Calculations on a neutral Co interstitial in Co9Se8 (space group I4/mmm) (34-atom cell, Co-rich) with DFT (r2SCAN) (remark: doubtful: it includes the strain energy of another functional's geometry) yield a formation energy of 1.25 eV.

Calculations on neutral Hᵢ in Ta₄CoP (space group P4/mcc) (24-atom cell, μi = μi(pure element)) with DFT-PBEsol yield a formation energy of -0.12 eV.

Calculations on neutral V_P in KInP (space group C2/m) (36-atom cell, μi = μi(pure element)) with SevenNet-l3i5 (machine-learned potential) yield a formation energy of 1.12 eV.

With r2SCAN+rVV10, we obtain for neutral V_Zr in MgZrRhIn (space group F4̄3m) (32-atom cell, μi = μi(pure element)) (remark: doubtful: it includes the strain energy of another functional's geometry) a formation energy of 0.49 eV.

With DFT (LDA), we obtain for neutral V_Y in YTaN₂O (space group Pmc2₁) (40-atom cell, μi = μi(pure element)) (remark: doubtful: it includes the strain energy of another functional's geometry) a formation energy of 10.40 eV.

Calculations on neutral V_Co in LaCoGeN (space group P4/nmm) (32-atom cell, μi = μi(pure element)) with DFT-PBEsol yield a formation energy of 1.55 eV.

With DFT (r2SCAN), we obtain for neutral Ca_Sc (site 1 of 2) in CaSc₂MoO₆ (space group R3) (40-atom cell, μi = μi(pure element)) a formation energy of 0.80 eV.

With PET-OMat-S (machine-learned potential), we obtain for neutral V_Ta in Ta₂CN (space group Cmc2₁) (32-atom cell, μi = μi(pure element)) a formation energy of 4.77 eV.

With PET-OMAD-S (machine-learned potential), we obtain for neutral V_As in CaPtAs (space group P6̄m2) (24-atom cell, μi = μi(pure element)) a formation energy of 2.62 eV.

Calculations on neutral V_Fe in LaFe₄Al₈ (space group I4/mmm) (26-atom cell, μi = μi(pure element)) with PET-OMat-S (machine-learned potential) yield a formation energy of 1.78 eV.

With hybrid DFT (HSE06), we obtain for neutral Sn_Pt (site 2 of 2) in La₅Pt₂Sn (space group Fmmm) (32-atom cell, μi = μi(pure element)) (remark: doubtful: it includes the strain energy of another functional's geometry) a formation energy of 0.95 eV.

Calculations on neutral V_Sn in Pt₉AlSn₂ (space group P4/mmm) (24-atom cell, μi = μi(pure element)) with DFT (LDA) (remark: doubtful: it includes the strain energy of another functional's geometry) yield a formation energy of 3.44 eV.

Calculations on a neutral Ge-on-Ti antisite (site 1 of 2) in Ti3NbGe8 (space group C222) (24-atom cell, from the pure elements) with hybrid DFT (HSE06) (remark: doubtful: it includes the strain energy of another functional's geometry) yield a formation energy of 4.38 eV.

Calculations on a neutral Ru vacancy in Mg2RuH6 (space group Fm-3m) (72-atom cell, from the pure elements) with DFT-PBEsol yield a formation energy of 7.29 eV.

With HSE06+D3(BJ), we obtain for a neutral Se vacancy (site 6 of 6) in Sn3GeS2Se6 (space group P3m1) (36-atom cell, from the pure elements) (remark: doubtful: it includes the strain energy of another functional's geometry) a formation energy of 0.52 eV.

With DFT (r2SCAN), we obtain for a neutral Si-on-Cu antisite in ZrCuSi2 (space group P4/nmm) (32-atom cell, from the pure elements) a formation energy of 0.18 eV.